1. zircon-type ZrSiO₄, W-on-Zr substitution: DFT (r2SCAN) nearest-neighbour W–O distance, charge state +2 1.99 Å, displacement of W from the lattice site in charge state +2 0.00 Å, nearest-neighbour W–O distance, charge state -1 2.08 Å, displacement of W from the lattice site in charge state -1 0.24 Å